First-principles data

formula & symmetry & system & functional & remark & result \\
\hline
Ga7AlAs8 & F-43m & Na on Al's site, an ordered alloy, with the pure elements as reservoirs & HSE06 & not checked against measurements & defect formation enthalpy with the Fermi energy at midgap 2.81 eV; most stable charge state with the Fermi level at midgap -2 e; defect formation energy ΔHD,q (q = 0, EF = EV) 3.28 eV; defect formation energy ΔHD,q (q = -1, EF = EV) 3.68 eV; defect formation energy ΔHD,q (q = -2, EF = EV) 4.29 eV \\
amorphous indium zinc oxide with an atomic In:Zn ratio of 1:5 & - & O atom (bonded to 4 Zn; 2.74 Å from the defect) at two interstitial H from a split H2 (charge 0; as one H on metal and a hydroxyl; the metals nearest to either H are Zn at 1.7 Å, Zn at 1.7 Å, Zn at 2.3 Å, Zn at 2.4 Å and Zn at 2.6 Å) & r²SCAN & such values missed their lab check; a learned potential made the glass & ¹⁷O quadrupolar coupling constant C_Q 2.13 MHz; asymmetry parameter η of the electric field gradient tensor 0.85 \\
fluorite CaF2 & - & Co_i migration, path: the lowest for long-range travel, charge +1 & r²SCAN & the supercell may bias an open shell's anisotropy; not checked against measurements & strain derivative of the migration barrier for biaxial strain in the (001) plane (tensile positive), minimum over orientations -127 meV/%; dE_m/dε for in-plane biaxial strain, (001) plane (ε > 0 in tension, max. over orientations) -90 meV/%; lower limit over orientations of the slope of hopping barrier versus tensile strain, uniaxial loading along [110] -112 meV/%; highest change in migration barrier per unit tensile strain over all orientations, uniaxial stress along [110] 65 meV/% \\
Cd-substituted 3C-SiC (F-43m) at a doping level of 1.5×10²¹ atoms/cm³ (3.12% of C lattice positions) & - & periodic array of neutral dopants, at the undoped r2SCAN lattice, no spin-orbit coupling & LAK on r2SCAN geometries & not checked against measurements; its carriers are neither clearly free nor bound & energy of the lowest majority-spin VBM-derived level relative to the undoped VBM -0.278 eV; spectral weight carried by the lowest level split from the top of the valence band, for majority spin 83 %; doping-induced shift of the second-lowest level of the split valence band edge (majority spin) 1.983 eV; majority-spin spectral weight of the second-lowest level of the split valence band edge 12 % \\
NbC & Fm-3m, #225 & vacancy-mediated migration of Ga, on C's site, paired with a vacancy of C & PBEsol on r2SCAN geometries & not checked against measurements; the ideal crystal is unstable in this method; activation energies built on it missed their lab check & 3D migration barrier 2.82 eV; maximum saddle-point energy of the dopant-moving jumps, with the lowest dopant–vacancy pair as zero 2.82 eV \\
GaN & P63mc & recoiling N atom, wurtzite structure, bonded to 4 Ga, 192-atom cell at 0 K, kicked along [-0.37 1 -0.63 0.32], 20° from pointing at a bonded neighbour, on a line that passes 0.7 Å from the Ga atom 1.8 Å ahead & r2SCAN molecular dynamics & not checked against measurements; may depend on the k-points and the cell's size & displacement threshold Td for residual damage of any type 28.4 eV; minimum recoil energy to create a vacancy–interstitial pair of either the recoiling atom or another atom 28.4 eV \\
reaction Ru(C2H5)Cp(CO)2* → RuCp(CO)2* + C2H5* on Ru(0001) precovered with 3.1 C2H5 per nm² & - & 1.59 nm² cell & harmonic transition-state theory on r2SCAN+rVV10//rev-vdW-DF2 & the same calculation in rev-vdW-DF2 missed its lab check on clean surfaces' barriers; the barrier may be too high, as the path starts above the reactants' lowest state; any barrier to entering the layer is left out; may be too fast, as any rise to the separated fragments isn't counted & log10 γ (reaction probability per gas-phase collision with the surface, no blocking by the layer, 300 °C) 0.0 \\
polar Pca2_1 ZrO2(001) slab between the (110) faces of two chromium electrodes shorted together & - & 8 cation planes thick, bcc Cr strained to fit the film, abrupt single-domain model, polarization counted from cubic fluorite & PBEsol on r2SCAN+rVV10 geometries & the same calculation in HSE06 missed its lab check & Schottky barrier for electrons ΦBn (P away from the contact) 1.13 eV; Schottky barrier for electrons ΦBn (P toward the contact) 0.98 eV; p-type Schottky barrier with polarisation pointing away from the interface 2.74 eV; hole injection barrier at the electrode to which the polarization points 2.89 eV \\
a layer of atomic O on the Co/Si-terminated CoSi(100) surface & - & 10.3 O atoms/nm² & RPBE on rescaled rev-vdW-DF2 geometries & the same calculation in rev-vdW-DF2 missed its lab check on pure metals; the clean slab may be magnetic; metastable, as a structure with a displaced host atom lies lower & mean E_ads per O from H2O(g) with release of H2(g), negative for exothermic adsorption 0.17 eV \\
MgO & Fm-3m & Re on Mg's site, charge +2, 3 unpaired electrons, no free-carrier scattering, 1e20 defects/cm³ & r2SCAN + T-matrix and Boltzmann transport & this method missed its lab check on dopants that give free carriers; the defect's scattering is probably a little low; leaves out scattering by the defect's spin or reorientation & reduction in lattice thermal conductivity at 300 K 33 %; thermal resistivity increment ΔW (300 K) 9.3 m K/kW \\
WPt2 & Immm & (110) top surface, current in that plane and perpendicular to [1-11], single crystal with fully diffuse surfaces & r2SCAN + a Boltzmann size-effect model & not checked against measurements; its bulk resistivity comes from a calculation that missed its lab check & square-wire resistivity at 295 K and 5 nm linewidth 45.9 μΩ cm; square-wire resistivity at 295 K and 10 nm linewidth 34.1 μΩ cm; square-wire resistivity at 295 K and 20 nm linewidth 27.9 μΩ cm \\
pristine Si(100) in the p(2×2) buckled-dimer reconstruction after an uptake of 1.7 Br atoms nm⁻² & - & recoil ejection of SiBr from the surface, kick along the outward normal to the group SiBr as a whole, which has 3 Si-Si bonds to the surface and whose Si lies 2.08 Å below the highest atom, 1.18 nm² cell at 0 K, one trajectory after a recoil of 16.93 eV & r2SCAN molecular dynamics & - & largest force drawing SiBr back toward the surface 4.47 eV/Å; height gain of the SiBr at peak restoring force 1.12 angstrom; polar emission angle of SiBr on clearing the surface 4 deg; lateral KE of the ejected SiBr as it comes clear 0.04 eV; ro-vibrational KE of SiBr upon detachment from the surface 0.26 eV; kinetic energy in the slab upon escape of the SiBr species 0.40 eV \\